DFT results

Na₃YB₂O₆ (P2₁/c) by r2SCAN meta-GGA -> net magnetization 0.0 Bohr magnetons per atom
Zn₅Al intermetallic (P6₃/mmc) by DFT (PBEsol) -> E_f 0.0 eV/atom
Rb₃AuPb₄H₂ (rubidium gold lead hydride) (Cm) by r²SCAN+rVV10 -> E_f -0.2 eV/atom
ScZrPdN (scandium zirconium palladium nitride) (Cmcm) by r2SCAN meta-GGA -> net magnetization 0.0 Bohr magnetons per atom